Computed values

- AbbA–BccB–CbbC–BaaB-stacked 4L GaSe, stacking written from the bottom layer up, anion sites capitalized: r2SCAN+rVV10 lattice constant (fixed at the lone layer's) 3.751 Å